## Re in P63/mmc, F trapped at a vacancy, F next to 3 Re
RPBE on rescaled r2SCAN geometries results
remark: not checked against measurements
E_b of interstitial F to the vacancy (no ZPE, E_b > 0 for attraction): 3.58 eV
vacancy trap binding energy for the fluorine interstitial (attraction positive, r2SCAN ZPVE included): 3.62 eV